Within optB88-vdW, a sheet of TiZrPTe₂ in C2/m, no. 12 (1-layer) is found to have a vacuum work function of 5.09 eV. Within GGA-PBEsol, CrZrN₂ (1 1 0) in P4/mmm, no. 123 (8.8 Å thick) is found to have a vacuum work function of 2.95 eV. Within r2SCAN meta-GGA, the (010) surface of PdNiSi in Amm2 (11.2 Å film) is found to have a vacuum work function of 4.93 eV. The (110) surface of HfZrCN in P4/mmm (9.2 Å film) was studied in GGA-PBE, where its vacuum work function equals 2.99 eV. ε-Cu₃Sn (1 0 0) in Pmmn, no. 59 (4.3 Å thick) was studied in DFT-LDA, where its vacuum work function equals 4.74 eV. Within PBE+D3, the (11-20) surface of ZnAl in R-3m (8.6 Å film) is found to have a vacuum work function of 3.99 eV. Within GGA-PBE, MnP-type PtSi (1 0 0) (5.6 Å thick) is found to have a vacuum work function of 5.03 eV. In the lab, PtSi (Pnma) shows a work function of 4.97 eV. Within DFT-LDA, Co₂C (1 0 0) in Pnnm, no. 58 (8.6 Å thick) is found to have a vacuum work function of 4.98 eV. Ta₂Ga₃ (1 0 0) in P4/m, no. 83 (9.5 Å thick) was studied in GGA-PBEsol, where its vacuum work function equals 4.01 eV. Within GGA-PBE, WC-type TaN (11-20) (8.8 Å thick) is found to have a vacuum work function of 4.43 eV. Measurements on TaN (phase not stated) find a work function of 4.3 eV (film, approximate, gate metal). Within GGA-PBE, a (010) film of IrNiSi₂ (slab thickness of about 12 Å, indexed in the ordered cell, Ir atoms nearest the surface replaced with Pt) is found to have a vacuum work function of 4.62 eV. Within r2SCAN meta-GGA, RhCo₄ (1 1 0) in I4/m, no. 87 (11.9 Å thick) is found to have a vacuum work function of 4.29 eV.